DFT results

With RPBE//rev-vdW-DF2, we obtain for the reaction Al(CH3CH(CH2)CH3)3F* + TiF3* → Al(CH3CH(CH2)CH3)2F* + Ti(CH3CH(CH2)CH3)F3* on Al-terminated Al3Ti(110) (remark: the barrier may be too low, as DFT didn't follow the whole path) an activation barrier from the separately adsorbed reactants of 0.50 eV.

Calculations on an O vacancy in amorphous In-Ga-Zn oxide (In:Ga:Zn = 1:3:6) (154-atom sample no. 3) with HISS + transition-state theory with r²SCAN prefactors (remark: a learned potential made the glass; not checked against measurements; the highest saddle's energy is only estimated) yield a log10 of the defect's diffusivity in cm²/s (charge +2, at 100 °C) of -23.1, a log10 of the defect's diffusivity in cm²/s (charge +2, at 200 °C) of -18.5, a log10 of the defect's diffusivity in cm²/s (charge +2, at 300 °C) of -15.6 and a log10 of the defect's diffusivity in cm²/s (charge +2, at 400 °C) of -13.5.

Calculations on the reaction MoO2Cl2(g) + 5 SiH3CH3(g) → MoSi2(s) + SiCl2(g) + 2 SiO(g) + 15/2 H2(g) + 5 CH3(g) with RPBE//rev-vdW-DF2 (remark: this method missed its lab check, putting depositions too far uphill) yield an electronic reaction energy of 12.22 eV, a reaction free energy with each gas at 1 bar (200 °C) of 5.54 eV, a reaction free energy with each gas at 1 bar (300 °C) of 4.34 eV and a reaction free energy with each gas at 1 bar (400 °C) of 3.13 eV.

Calculations on RbAu4In6 in P-6m2, hexagonal (structure optimized with r2SCAN) with r²SCAN+SOC + Boltzmann transport with a constant mean free path (remark: the same calculation in r2SCAN missed its lab check) yield an ordinary weak-field Hall coefficient at 295 K (negative if electron-like) (field along a) of 1.95 ×10⁻¹⁰ m³/C, an ordinary weak-field Hall coefficient at 295 K (negative if electron-like) (field along c) of 6.47 ×10⁻¹⁰ m³/C and an ordinary weak-field Hall coefficient at 295 K (negative if electron-like) (averaged over directions) of 3.46 ×10⁻¹⁰ m³/C.

With DFT (PBEsol), we obtain for Mg at the coincidence interface of Cu(111) with Ti(0001) (one solute atom per 0.66 nm², matched at 4:3 surface cells, rotated by 30°, Ti strained by -0.6% and -0.6%) (remark: the same calculation in r2SCAN missed its lab check; an idealized interface, with no sites tried inside the Ti; the conductor would break within itself first) a Rice-Wang change in the work of separation per solute atom (negative if embrittling) (solute on the Cu fracture surface) of -0.61 eV.

Calculations on the etch step (*N)2(*NH)SnF + HF(g) → (*N)2SnF2···*NH2 (HF adding across the Sn-N back bond (to *NH); Sn in place of the reacting Si atom) on (0001)-oriented β-Si3N4 covered by NH2 and NH species at respective areal densities of 6.0 and 6.0 per nm² (A_cell = 1.50 nm²) with RPBE//r²SCAN+rVV10 (remark: r2SCAN+rVV10 missed its lab check on barriers; the saddle may be that of another motion) yield an activation barrier (from the adsorbed state) of 0.81 eV, a transition-state energy (relative to the separated reactants) of 0.36 eV and a reverse barrier of 0.97 eV.

With LAK on r²SCAN geometries, we obtain for a Ga atom (bonded to 4 O; 3.98 Å from the defect) at an O vacancy holding one H (charge -1; as H on metal; the missing O was bonded to 1 In, 1 Ga and 2 Zn; nearest metals Zn at 1.6 Å, In at 2.0 Å, In at 2.2 Å, Zn at 2.3 Å and Ga at 3.0 Å) in amorphous oxide with a metal composition of In:Ga:Zn = 4:2:3 (remark: such values missed their lab check; a learned potential made the glass; it may ionize in a larger cell; metals trap two of the electrons, and in HSE06 such forms are almost never as stable as charge +1) a quadrupole coupling C_Q of ⁷¹Ga of -14.1 MHz.

Calculations on solid Bi(C7H14NS2)3 (C7H14NS2 has SMILES CCCCN(CC)C(=S)[S-]) (molecular crystal, space group P-1, 2 formula units per primitive cell) with r²SCAN-D4//rev-vdW-DF2 (remark: the same calculation in rev-vdW-DF2 missed its lab check on differences between like compounds) yield a static sublimation energy (no vibrations) of 232.4 kJ/mol, a sublimation enthalpy at 298 K (estimated as the static energy minus 2RT) of 227.4 kJ/mol and a D4 dispersion part of the static sublimation energy of 128.2 kJ/mol.

Calculations on the decomposition of surface-bound CH2C(C)O to surface-bound CHC(C)O and hydrogen adatom on Mo(110) with harmonic transition-state theory on RPBE//rev-vdW-DF2 yield a log10 of the forward rate constant in s⁻¹ (200 °C) of 2.5, a log10 of the forward rate constant in s⁻¹ (300 °C) of 4.4, a log10 of the forward rate constant in s⁻¹ (400 °C) of 5.7 and a log10 of the backward rate constant in s⁻¹ (300 °C, per site at unit coverages) of 4.9.

With r²SCAN+rVV10, we obtain for a free-standing (-111) slab of monoclinic (P21/c) Hf0.5Zr0.5O2 with 5 cation layers (Hf/Zr alternating plane by plane, after adsorption of 1 NH3 per side per 44 Å² cell) (remark: the same calculation in HSE06 missed its lab check; sensitive to the arrangement of H; the k-mesh can miss a band edge) an ionisation energy (from the bulk band edge, mean of both faces) of 5.68 eV.

With DFT (r2SCAN), we obtain for an H atom (neighbours Ga at 1.63 Å (which has 4 O), Ga at 2.00 Å (5 O); nearest O at 2.41 and 2.53 Å) at an O vacancy holding one H (charge 0; as H on metal; the missing O was bonded to 2 In and 2 Ga; nearest metals In at 1.7 Å, Zn at 1.8 Å, Ga at 2.2 Å, Ga at 3.2 Å and Ga at 3.6 Å) in amorphous oxide with a metal composition of In:Ga:Zn = 2:3:1 (remark: not checked against measurements; a learned potential made the glass; it may ionize in a larger cell; this form is never the stable one in HSE06) an isotropic ¹H hyperfine coupling of 31.4 MHz, a principal ¹H hyperfine value (smallest in size) of 30.4 MHz, a principal ¹H hyperfine value (middle in size) of 30.8 MHz and a principal ¹H hyperfine value (largest in size) of 33.1 MHz.

With r²SCAN+rVV10, we obtain for the reaction C2H5* → C2H4 + H* at a full inhibitor layer of iodoethane (bound by EtI → C2H5* + I*; 1.7 per nm²) on amorphous HfO2 with 6.7 OH per nm² (1.19 nm² cell) (remark: this method missed its lab check on layers' densities and losses; one patch of a glass that a learned potential made) an activation barrier of 2.03 eV, a reaction energy (to the adsorbed products) of 1.09 eV, a reaction energy (to the separated products) of 1.58 eV and a desorption energy of the gaseous product of 0.50 eV.

With r²SCAN-D4/SMD//B3LYP-D4 with no outer waters and a literature proton hydration energy, we obtain for the acid dissociation [Cu(C2HO4)(H2O)2] ⇌ [Cu(C2O4)(H2O)]⁻ + H2O + H⁺ in aqueous solution (ligand, in any protonation state: oxalate) (remark: the same calculation in ωB97M-V/SMD missed its lab check; the method's mean absolute error on like measurements is 4.0 log units) a pKa at 25 °C of 2.9.

With hybrid DFT (HSE06), we obtain for N_O in low-density a-InGaZnO4 (5.53 g/cm³) (O site with Ga–O = 1.90 Å, Zn–O = 2.02, 2.12 Å and In–O = 2.11 Å before defect formation) (remark: a learned potential made the glass; not checked against measurements, and a related check on crystals missed; one site in one model) a transition level above valence band (+1/-1) of 1.77 eV.

With optB88-vdW//r²SCAN+rVV10, we obtain for HfCl4 adsorbed on a full inhibitor layer of p-toluidine (bound by toluidine → C7H8N* + ½ H2; 2.0 per nm²) on clean W(110) surface (in-plane cell area 1.48 nm²) (remark: not checked against measurements) a molecular adsorption energy (negative if bound) of -1.32 eV.

Calculations on the gas-phase dissociative ionization e⁻ + Ga(NHMe) → Ga + NHMe⁺ (rearranged) + 2 e⁻ with r²SCAN-D4//ωB97X-D3(BJ) (remark: not checked against measurements) yield a thermochemical threshold energy at 0 K of 9.40 eV.

Calculations on CH3I on Ni/Si-terminated NiSi(111) with rev-vdW-DF2 yield a shortest bond from adsorbate I to surface Si of 2.88 Å, a C-H bond length within the adsorbate of 1.09 Å and a C-I bond length within the adsorbate of 2.18 Å.

With DFT (r2SCAN), we obtain for monoclinic (P21/c) ZrO2 with In on 6.25% of the cation sites and compensating vacancies on 1.56% of the O sites (clamped to the polar phase's (001) plane at -2% biaxial strain, in its own lowest orientation, one quasi-random Zr30In2O63 cell) (remark: not checked against measurements) a shortest edge of the pseudocubic cell of 4.978 Å, a middle edge of the pseudocubic cell of 5.180 Å and a longest edge of the pseudocubic cell of 5.409 Å.

Calculations on the decomposition of surface-bound HCO to surface-bound CO and hydrogen adatom on Ir(211) with optB88-vdW//rev-vdW-DF2 (remark: the same calculation in rev-vdW-DF2 missed its lab check; the saddle is mainly another motion than the bond's breaking) yield an activation barrier from the adsorbed reactant of 0.52 eV.

With r²SCAN-D4//PBE0-D3(BJ), we obtain for the gas-phase reaction V(NEt2)4 → V(NEt2)3 + NEt2 (remark: not checked against measurements) a bond dissociation enthalpy at 298 K of 287.1 kJ/mol.

Calculations on the gas-phase reaction AlEt2Cl + HF → AlEt2F + HCl with transition-state theory on r²SCAN-D4//PBE0-D3(BJ) (remark: not checked against measurements; the saddle lies below the separated products; the reactants first form a complex; the barrier from the reactants' complex may be much higher; at the collision or kT/h limit) yield a log10 of the rate per molecule in s⁻¹ under 100 Pa of the co-reactant (200 °C) of 7.0 and a log10 of the rate per molecule in s⁻¹ under 100 Pa of the co-reactant (300 °C) of 6.9.

Calculations on the reaction Si-Si + HCl → Si-Cl + H-Si of one molecule with one Si-Si bond in hydrogenated amorphous silicon carbide (SiC:H) with 42% H (modelled as Si40C44H60) (at one 2.39 Å bond picked as typical, with the attacked Si bonded to 1 H, 2 C and 1 Si, and the leaving Si to 2 C and 2 Si at angles of 95°, 115° and 130° to the bond) with r²SCAN+rVV10 (remark: the glass is a bond-switching model) yield a zero-point correction to the energy of the molecule beside the bond before it reacts (relative to the free gas and the empty glass) of 0.06 eV and a zero-point correction to the reaction energy (from the free gas and the empty glass) of 0.10 eV.

With hybrid DFT (HSE06), we obtain for W_Si in c-Si (lowest-energy configuration for each charge state) a lowest principal value of the elastic dipole (positive if it expands the crystal) (charge -1, Fermi level at the valence band top) of 2.2 eV, a middle principal value of the elastic dipole (positive if it expands the crystal) (charge -1, Fermi level at the valence band top) of 2.2 eV and a highest principal value of the elastic dipole (positive if it expands the crystal) (charge -1, Fermi level at the valence band top) of 4.5 eV.

Calculations on SiH3CH3_ad → SiH2CH3_ad + H_ad on RhSi(011) (MnP-type, Si-terminated, axes b < a < c) with harmonic transition-state theory on RPBE//rev-vdW-DF2 yield a log10 of the backward rate constant in s⁻¹ (300 °C, per site at unit coverages) of 4.9 and a log10 of the reaction probability per collision from the gas (300 °C) of -5.1.